bare monoclinic HfO2(-111), C atom (in C2F3O2; bonded to 2 O and C) of reacted CF3COOH (split into C2F3O2 (on Hf) and H (on O)), coverage 0.76 per nm²; r²SCAN on r²SCAN+rVV10 geometries (remark: other products may be lower); initial-state Bader charge of C (no core hole): 1.78 e
β-Si3N4(10-10) with 4.5 NH2 and 4.5 NH per nm², etch step (*N)2SiF2 + HCl(g) → (*N)SiClF2 + *NH (HCl breaking the Si-N back bond; once the site has reacted with 1 HF), 1.32 nm² cell; HSE06-D3(BJ)//r²SCAN+rVV10 (remark: the saddle covers only a later part of the step); theoretical band gap of the thin slab at the transition state, including surface states: 4.28 eV
elementary step MoCl5* → MoCl4* + Cl* on H-covered Mo(321) with 10.8 preadsorbed H atoms per nm², 1.11 nm² cell; harmonic transition-state theory on rev-vdW-DF2 (remark: this method missed its lab check on clean surfaces' barriers; the saddle has no imaginary mode on a rigid slab; the layer rearranges into a higher form than its reference, and a lower one may exist; any barrier to entering the layer is left out; may be too fast, as any rise to the separated fragments isn't counted; further bonds break past the saddle); log10 of the unblocked reaction probability per gas-surface encounter at 300 °C (no blocking by the layer): 0.0
In-Ga-O in the amorphous phase (In:Ga at. ratio 3:1), O atom (neighbours Ga at 1.93 Å (which has 4 O), In at 2.14 Å (4 O), Ga at 2.22 Å (5 O), In at 2.24 Å (5 O)), defect-free, quenched sample 7; r2SCAN (remark: not checked against measurements; a learned potential made the glass); O 1s binding energy shift in the initial-state approximation, relative to the O mean in the pristine film: 0.54 eV